r2SCAN predicts that tetragonal SnMnAg2S4 (I-42m) has a hole eff. mass (ab plane) of 1.9 mₑ and a c-axis hole effective mass of 1.4 mₑ.

r2SCAN+rVV10 gives rhombohedral Ca3Na2Br6Cl2 (R-3m) a hole eff. mass (ab plane) of 5.0 mₑ and a c-axis hole effective mass of 2.4 mₑ.

r2SCAN+rVV10 gives monoclinic C2H5ClN6PbS (P2_1/c) a hole eff. mass (b direction) of 1.8 mₑ, a hole mass 22° off the ab-plane normal of 12 mₑ and a hole effective mass m_h* at 9° to the [10−1] axis of 15 mₑ.

r2SCAN+rVV10 gives triclinic RuHg2RbBr8 (P-1) a hole effective mass at 2° from the a axis of 1.2 mₑ, a m* of holes at 4° from the c-axis of 21 mₑ and a hole effective mass at 2° from the normal to the ac plane of 50 mₑ.

r2SCAN+rVV10 gives hexagonal Au6Rb4S5 (P-62c) a hole eff. mass (ab plane) of 3.8 mₑ and a c-axis hole effective mass of 3.9 mₑ.

r2SCAN+U predicts that Ba2LaWO6 (P21/c) has a hole effective mass perpendicular to the ab plane of 2.6 mₑ, a hole eff. mass (b direction) of 4.2 mₑ and a hole effective mass along [100] of 13 mₑ.

r2SCAN+rVV10 gives Cs3PbCd2Br9 (P-3m1) a hole eff. mass (ab plane) of 0.65 mₑ and a c-axis hole effective mass of 0.73 mₑ.

r2SCAN+rVV10 predicts that C7H8O3 (P-1) has a hole effective mass m_h* at 5° to the [10−1] axis of 2.6 mₑ, a hole mass m_h at 17° off the b-axis of 8.1 mₑ and a hole effective mass m_h* at 19° to the [1−11] axis of 22 mₑ.

r2SCAN+rVV10 gives C16H16N2O2S (P-1) a hole effective mass along [100] of 2.2 mₑ and a m* of holes at 3° from the c-axis of 17 mₑ.

r2SCAN+U gives K3Cr(PO4)2 (C2/m) a hole effective mass along [100] of 2.8 mₑ and a hole eff. mass (b direction) of 6.3 mₑ.

r2SCAN+U predicts that triclinic MnCmGeO5 (P-1) has a hole mass m_h at 9° off the b-axis of 1.5 mₑ, a hole effective mass at 15° from the normal to the bc plane of 4.2 mₑ and a hole effective mass m_h* at 20° to the [10−1] axis of 9.0 mₑ.

r2SCAN+rVV10 gives triclinic C16H15BrN2S2 (P-1) a hole effective mass m_h* at 8° to the [1−10] axis of 2.7 mₑ, a hole effective mass m_h* at 26° to the [110] axis of 3.5 mₑ and a m* of holes at 20° from the c-axis of 13 mₑ.

r2SCAN predicts that tetragonal ZnCdHg2S4 (I-42m) has a hole eff. mass (ab plane) of 0.70 mₑ and a c-axis hole effective mass of 0.77 mₑ.

r2SCAN+rVV10 predicts that C6H14N8NiO2 (P21/c) has a hole effective mass at 2° from the a axis of 3.5 mₑ.

r2SCAN gives tetragonal Cu2BaO4 (I4_1/a) a hole eff. mass (ab plane) of 7.5 mₑ and a c-axis hole effective mass of 6.9 mₑ.

r2SCAN gives monoclinic TaHoCa2O6 (P2_1/c) a hole mass 9° off the ab-plane normal of 2.1 mₑ, a hole eff. mass (b direction) of 7.5 mₑ and a hole effective mass at 9° from the a axis of 9.8 mₑ.

r2SCAN predicts that LiSrIrF6 (P312) has a c-axis hole effective mass of 48 mₑ.

r2SCAN+rVV10 predicts that monoclinic ErTlP2Se6 (P2_1) has a hole effective mass along [100] of 0.58 mₑ, a hole eff. mass (b direction) of 1.4 mₑ and a c-axis hole effective mass of 1.9 mₑ.

r2SCAN predicts that K2(PF6)Br (C2/m) has a hole eff. mass (b direction) of 32 mₑ and a hole effective mass at 6° from the a axis of 34 mₑ.

r2SCAN+rVV10 gives RaGa2Po4 (I422) a hole eff. mass (ab plane) of 0.92 mₑ and a c-axis hole effective mass of 0.13 mₑ.

r2SCAN+rVV10 predicts that monoclinic C10H18Al2N2O12 (C2) has a hole effective mass along [100] of 5.3 mₑ and a hole eff. mass (b direction) of 8.0 mₑ.

r2SCAN predicts that rhombohedral Np3LiRb2O12 (R-3m) has a hole eff. mass (ab plane) of 4.5 mₑ and a c-axis hole effective mass of 3.7 mₑ.

r2SCAN+rVV10 gives monoclinic N2H8PdCl6 (P2_1/c) a hole effective mass along [100] of 1.4 mₑ, a hole eff. mass (b direction) of 1.4 mₑ and a hole effective mass perpendicular to the ab plane of 36 mₑ.

r2SCAN+rVV10 gives tetragonal UCs4S4 (I-42m) a hole eff. mass (ab plane) of 21 mₑ.